stepwise complex formation reaction [MnCl(H$_{2}$O)$_{5}$]²⁺ + Cl⁻ ⇌ [MnCl$_{2}$(H$_{2}$O)$_{4}$]⁺ + H$_{2}$O in aqueous medium by ωB97M-V/SMD//B3LYP-D4 with 12 explicit outer waters (remark: this method missed its lab check; the method's mean absolute error on like measurements is 1.8 log units) → decadic logarithm of the complexation constant at 25 °C -1.2, Δ$_{r}$G° at 25 °C 6.9 kJ/mol
the aqueous equilibrium [Y(H2O)8]³⁺ + C2H4NO2⁻ ⇌ [Y(C2H4NO2)(H2O)6]²⁺ + 2 H2O, ligand, in any protonation state: glycinate by ωB97M-V/C-PCM//B3LYP-D4 with no outer waters (remark: the same calculation in ωB97M-V/SMD missed its lab check) → decadic logarithm of the complexation constant at 25 °C 16.6
aqueous-phase ligand exchange equilibrium [Ru(H$_{2}$O)$_{6}$]³⁺ + C$_{2}$H$_{3}$N ⇄ [Ru(C$_{2}$H$_{3}$N)(H$_{2}$O)$_{5}$]³⁺ + H$_{2}$O, ligand, in any protonation state: acetonitrile by r2SCAN-D4/SMD//B3LYP-D4 with no outer waters (remark: the same calculation in ωB97M-V/SMD missed its lab check; the method's mean absolute error on like measurements is 8.8 log units) → decadic logarithm of the complexation constant at 25 °C 6.9
the aqueous equilibrium [Zn(H2O)6]²⁺ + CH4N2S ⇌ [Zn(CH4N2S)(H2O)5]²⁺ + H2O, ligand, in any protonation state: thiourea by ωB97M-V/SMD//B3LYP-D4 with 12 explicit outer waters (remark: this method missed its lab check; the method's mean absolute error on like measurements is 1.8 log units; a structure keeps a stray imaginary mode) → decadic logarithm of the complexation constant at 25 °C -0.8, Δ$_{r}$G° at 25 °C 4.7 kJ/mol
aqueous complex formation ([Ba(H$_{2}$O)$_{9}$]^2+ + H$_{2}$PO$_{4}$^- = [Ba(H$_{2}$PO$_{4}$)(H$_{2}$O)$_{8}$]^+ + H$_{2}$O), ligand, in any protonation state: phosphate by r2SCAN-D4/SMD//B3LYP-D4 with 12 explicit outer waters (remark: the same calculation in ωB97M-V/SMD missed its lab check; the method's mean absolute error on like measurements is 1.9 log units) → decadic logarithm of the complexation constant at 25 °C -1.2
displacement of 2 H$_{2}$O from aqueous [Au(H$_{2}$O)$_{4}$]³⁺ by one C$_{2}$O$_{4}$²⁻ ion to form [Au(C$_{2}$O$_{4}$)(H$_{2}$O)$_{2}$]⁺, ligand, in any protonation state: oxalate by PBE0-D3(BJ)/SMD//B3LYP-D4 with no outer waters (remark: the same calculation in ωB97M-V/SMD missed its lab check; the method's mean absolute error on like measurements is 8.8 log units) → decadic logarithm of the complexation constant at 25 °C 41.9
[In(H$_{2}$O)$_{6}$]³⁺(aq) + Br⁻(aq) ⇌ [InBr(H$_{2}$O)$_{5}$]²⁺(aq) + H$_{2}$O by ωB97M-V/C-PCM//B3LYP-D4 with no outer waters (remark: the same calculation in ωB97M-V/SMD missed its lab check) → decadic logarithm of the complexation constant at 25 °C 13.2
the aqueous equilibrium [In(NH3)4(H2O)2]³⁺ + NH3 ⇌ [In(NH3)5(H2O)]³⁺ + H2O by ωB97M-V/SMD//B3LYP-D4 with 12 explicit outer waters (remark: this method missed its lab check; the method's mean absolute error on like measurements is 1.8 log units) → decadic logarithm of the complexation constant at 25 °C 2.6, Δ$_{r}$G° at 25 °C -14.9 kJ/mol